Simulation summary

We ran r2SCAN-D4//ωB97X-D3(BJ) on the gas-phase dissociative electron attachment e⁻ + NbO(OMe)2 → Nb(OMe)2⁻ + O (remark: not checked against measurements) and found that its thermochemical onset at 0 K is 7.05 eV.
We ran HSE06 (partly with r2SCAN force constants) + T-matrix and Boltzmann transport on substitutional N on the P site (N_{P}) in zinc-blende GaP in F-43m, cubic (with 1 × 10²⁰ cm⁻³ of charge-neutral defects) (remark: the same calculation in r2SCAN missed its lab check) and found that its k_L (T = 200 K) is 128 W m-1 K-1, its k_L (T = 400 K) is 62.8 W m-1 K-1 and its k_L (T = 600 K) is 40.5 W m-1 K-1.
We ran r2SCAN-D4//PBE0-D3(BJ) on the gas-phase reaction LaCl2(NiPr2) → LaCl2 + NiPr2 (remark: not checked against measurements) and found that its BDE at 298 K is 349.2 kJ/mol.
We ran scalar-relativistic r2SCAN on an isolated pair of neutral H and In atoms (lowest electronic state found, positive if the In end is positive) and found that its dipole moment μ at an interatomic distance of 0.6 Å is -0.19 D, its dipole moment μ at an interatomic distance of 0.7 Å is -0.33 D, its dipole moment μ at an interatomic distance of 0.8 Å is -0.42 D, its dipole moment μ at an interatomic distance of 0.9 Å is -2.15 D, its dipole moment μ at an interatomic distance of 1 Å is -2.20 D and its dipole moment μ at an interatomic distance of 1.1 Å is -2.09 D.
We ran rev-vdW-DF2//r2SCAN+rVV10 on tetrakis(tert-butoxo)hafnium adsorbed on a full inhibitor layer of butanethiol (bound by BuSH → C4H9S* + ½ H2; 6.1 per nm²) on clean (111) surface of copper (supercell area of 1.48 nm²) (remark: not checked against measurements) and found that its molecular adsorption energy (negative if bound) is -0.51 eV.
When MoOCl on a tetragonal MoSi₂(110) surface terminated by both Mo and Si atoms is calculated with r2SCAN+rVV10//rev-vdW-DF2 (remark: the same calculation in rev-vdW-DF2 missed its lab check on binding energies), the adsorption free energy in the harmonic approximation at 200 °C and 10 Pa is -3.86 eV, the adsorption free energy in the harmonic approximation at 300 °C and 10 Pa is -3.56 eV and the adsorption free energy in the harmonic approximation at 400 °C and 10 Pa is -3.27 eV.
When an isolated pair of neutral K and Cd atoms (lowest electronic state found) is calculated with scalar-relativistic r2SCAN, the HOMO energy at 2 Å is -2.13 eV, the HOMO energy at 2.2 Å is -2.02 eV, the HOMO energy at 2.4 Å is -2.44 eV, the HOMO energy at 2.6 Å is -2.45 eV, the HOMO energy at 2.8 Å is -2.47 eV and the HOMO energy at 3 Å is -2.50 eV.
We ran rev-vdW-DF2//r2SCAN+rVV10 on the etch step *RuBr + *Br → RuBr2(g) (the Ru is an adatom, and takes Br from the terrace) on Ru(0001) at a terrace loading of 1.0 Br/nm² (cell area 1.01 nm²) (remark: not checked against measurements; a higher saddle may lie on the way) and found that its E_TS − E_products(ads) is 0.22 eV.
We ran ωB97M-V//ωB97X-D3(BJ) on gaseous BCl2(OPh) (name: dichloro(phenoxy)borane) and found that its change in cation energy upon geometry optimization from the neutral structure is -0.44 eV.
When aqueous acid attack by H₃O⁺ on cluster-modeled low-k organosilicate (Si(OSiH₃)(OH)₂-CH₃) with hydrolytic Si-C bond rupture (dissociative mechanism, 3 additional explicit waters, etchant concentration 1 mol/L) is calculated with ωB97M-V/SMD//B3LYP-D4 (remark: this method missed its lab check; no saddle was found, so a constrained structure stands in for it; probably too high, as the hydronium must stay beside the bond), the electronic energy of the second transition state relative to the separated reactants (Si-O forms and H transfer) is 112.5 kJ/mol.
When an isolated pair of neutral Sr and Os atoms (lowest electronic state found, head-on collision, by centre-of-mass energy) is calculated with scalar-relativistic MP2 (remark: not checked against measurements), the distance of closest approach at 300 eV is 0.941 Å and the distance of closest approach at 1000 eV is 0.702 Å.
When the gas-phase reaction Ga(OEt) → Ga + OEt is calculated with a collision-limit estimate on ωB97M-V//PBE0-D3(BJ) (remark: not checked against measurements), the log10 of the upper limit to the high-pressure-limit rate constant (s⁻¹) at 200 °C is -26.3, the log10 of the upper limit to the high-pressure-limit rate constant (s⁻¹) at 300 °C is -18.8 and the log10 of the upper limit to the high-pressure-limit rate constant (s⁻¹) at 400 °C is -13.4.